tetragonal CrO (P42/mmc, No. 131) (-1.6% biaxial strain in the (001) plane) was studied in DFT (PBEsol), where its calculated band gap equals 0.32 eV.
Within MACE-MPA-0 (machine-learned potential), tetragonal ScHfCu2 (P4/mmm, No. 123) is found to have a lowest optical phonon at the zone centre (negative if imaginary) of 95.03 cm⁻¹.
Within GFN1-xTB (tight binding), an isolated sheet of WS2 (+1.5% uniaxial strain in its plane, at right angles to a shortest lattice vector) is found to have an energy relative to the unstrained cell of 3.013 meV/atom and a uniaxial stress, positive in tension of 2.005 N/m.
Mg2TiZrO6 (R3) was studied in GW (G0W0@PBEsol), where its calculated band gap equals 6.06 eV.
Ba3NAs (Pm-3m) (+0.5% uniaxial strain along [111]) was studied in PET-OMat-S (machine-learned potential) (remark: without LO-TO splitting), where its highest zone-center phonon frequency equals 116 cm⁻¹.
Within PBE+U, trigonal ZrSn3O8 (P3m1, No. 156) is found to have a volume of 30.7 Å³ per atom.
Within DFT (PBEsol), Sn3GeSi3 (Cm) is found to have a volume of 26.0 Å³ per atom.
monoclinic WMoO6 (P21, No. 4) (+2% biaxial strain in the (001) plane) was studied in DFT (PBEsol) (remark: doubtful), where its hole mass (harmonic mean over directions) equals 1.554 m_e.